Calculated properties

| crystal | space group | system | functional | density of states within about 0.4 eV of the Fermi level [states/eV per atom] |
|---|---|---|---|---|
| Ti2Ba3S7 | I4/mmm | P_S center (site 3 of 3), on 1 of 14 sublattice sites | DFT-PBEsol | 0.267 |